K2TeO4 (I4/mmm), using the Rb2TeO4 cell parameters / DFT (r2SCAN) / θD^el 354.7 K
MoPt3 (R-3m) / DFT (PBEsol) / θD^el 299.3 K
Cu3AsCl3 (Pm) / DFT (r2SCAN) / θD^el 224.1 K
Ca2PdH4 (I4/mmm) / DFT (PBEsol) / θD^el 423.2 K
AgAuSnO2 (C2/c), using the AgAuPbO2 cell parameters / DFT (r2SCAN) / θD^el 181.6 K
YInIr2O7 (Imma) / DFT (PBEsol) / θD^el 473.5 K
MoP2 (C2/m) / DFT (r2SCAN) / θD^el 618.9 K
TiPtSi (P-62m) / PET-OMat-S (machine-learned potential) / θD^el 377.1 K
ZrAu3 (Pmmn) / DFT (r2SCAN) / θD^el 226.0 K
La2HfSn2 (Immm) / hybrid DFT (HSE06) / θD^el 250.3 K
CdPt2Al (P4/mmm), on the lattice of MgPt2Al / DFT (r2SCAN) / θD^el 277.8 K
Fe3Al4 (C2/m) / PET-OMat-S (machine-learned potential) (remark: doubtful: it relaxed to a cell whose proportions differ from the given one's by over 8%) / θD^el 476.7 K
Ti3Mo (Imma) / EAM (force field) (remark: doubtful: it relaxed to a cell whose proportions differ from the given one's by over 8%) / θD^el 388.4 K [experimental value: Ti0.75Mo0.25 (alloy, bcc (β), Im-3m): Debye temperature 320 K (calorimetric, low-temperature specific heat)]
HfZr2Pt4Ge4 (Immm) / DFT (PBEsol) / θD^el 306.4 K
CrGeAl2 (I4/mmm) / PET-OMat-S (machine-learned potential) / θD^el 419.5 K
Hf3V2In3 (Immm) / DFT (PBEsol) / θD^el 235.4 K
MoIrAu (P2_1/m), using the MoIrNi cell parameters / DFT (r2SCAN) / θD^el 417.8 K
W3Hf2Ta3C8 (P2/m) / DFT (r2SCAN) / θD^el 581.7 K
ScInTe2 (R-3m) / DFT (r2SCAN) / θD^el 212.7 K
Cd3Mg2Se4Te (R3m) / DFT (r2SCAN) / θD^el 197.8 K
VO2 (Fm-3m) / vdW-DF2 / θD^el 703.6 K [experimental value: VO2 (P21/c): Debye temperature 750 K]
BaAl (P-1) / DFT (PBEsol) / θD^el 187.0 K
Zr3ZnP (Cmcm) / DFT (PBEsol) / θD^el 333.2 K
Zr4Ta4SiGe3 (Pm) / DFT (r2SCAN) / θD^el 386.9 K